| compound | space group | system | functional | remark | result | lab value |
|---|---|---|---|---|---|---|
| In2PAs | P-4m2 | +2% uniaxial strain along [001] | DFT (LDA) | - | strain energy 1.781 meV atom⁻¹; σ<sub>uniaxial</sub> (tensile > 0) 1.126 GPa | - |
| white tin (Sn) | - | - | PBE+D2 | - | calculated bandgap 0.0 eV | band gap 0 eV (a metal, no gap) |
| ZnSiN2 | P3m1 | +1.2% biaxial strain in the (0001) plane | PET-OMAD-S (machine-learned potential) | - | lowest optical-branch frequency at the BZ center (negative for an imaginary mode) 190.4 1/cm | - |
| monoclinic Ag<sub>2</sub>Ni<sub>3</sub>Sn<sub>2</sub> | C2/m, monoclinic | -0.75% [010] uniaxial strain | DFT-PBE | - | longest Ag bond length in the first coordination shell 2.877 angstrom; avg. transverse strain ε<sub>T</sub> 0.276 % | - |
| hexagonal InTe | P6<sub>3</sub>/mmc, hexagonal | - | PBEsol+D3 | doubtful: the gap is so narrow that the bands may be inverted | directionally averaged hole effective mass (harmonic mean) 0.080 m_0 | InTe (tetragonal, I4/mcm): hole mass 0.26 m_e |
| rhombohedral InAlO<sub>3</sub> | R-3c, rhombohedral | - | DFT-PBE | - | density 6.131 g cm⁻³; mean nearest-neighbour (NN) spacing 1.964 angstrom; a 5.230 angstrom; unit-cell parameter c 13.02 angstrom; average nearest-neighbor distance at the 12-coordinate In site 2.655 angstrom | - |
| orthorhombic TiNbVN<sub>3</sub> | Imm2, orthorhombic | - | DFT-PBE | - | DOS near E<sub>F</sub> (about ±0.2 eV) 0.552 states/eV per atom; spin polarization near the Fermi level 14.44 %; largest on-site spin moment 0.757 μ_B | - |
| orthorhombic Mg<sub>5</sub>ZnSe<sub>6</sub> | Cmmm, orthorhombic | - | MACE-MPA-0 (machine-learned potential) | - | volume 21 A^3/atom | - |
| orthorhombic TaTiGe<sub>2</sub>Si<sub>2</sub> | F222, orthorhombic | - | DFT-PBE | - | DOS near E<sub>F</sub> (about ±0.2 eV) 0.301 states/eV per atom; Voigt–Reuss–Hill shear modulus 103.5 GPa; isotropic Young's modulus in the Voigt–Reuss–Hill (VRH) scheme 250.4 GPa | - |
| monoclinic TaNb<sub>5</sub>As<sub>3</sub>P<sub>3</sub> | Cm, monoclinic | - | DFT-PBEsol | - | volume 16 A^3/atom | - |
| monoclinic ordered Sn<sub>0.25</sub>Ge<sub>0.75</sub>Te | C2/m, monoclinic | - | MACE-MPA-0 (machine-learned potential) | - | E<sub>form</sub> -0.1 eV/atom | - |
| orthorhombic HfWO<sub>5</sub> | Pmma, orthorhombic | under 2.5 GPa | PET-MAD-S 1.6 (machine-learned potential) | without LO-TO splitting | top zone-centre optical mode 993 1/cm | - |
| trigonal YInN<sub>2</sub> | P3m1, trigonal | - | DFT (LDA) | doubtful | directionally averaged hole effective mass (harmonic mean) 2.296 m_0 | - |
| monoclinic YGa<sub>2</sub>AlP<sub>4</sub> | Pm, monoclinic | - | DFT-PBEsol | - | d<sub>avg</sub> (P site to first-shell neighbours) 2.443 angstrom | - |
| orthorhombic ordered CoS<sub>0.5</sub>Se<sub>0.5</sub> | C222, orthorhombic | lattice parameters set to Fe<sub>2</sub>SSe values | DFT-PBE | - | DOS near E<sub>F</sub> (about ±0.4 eV) 1.029 states/eV per atom; largest on-site spin moment 1.516 μ_B | - |
| monoclinic LiCu<sub>2</sub>CoF<sub>7</sub> | C2/c, monoclinic | - | PBE+U | - | largest on-site spin moment 2.850 μ_B | - |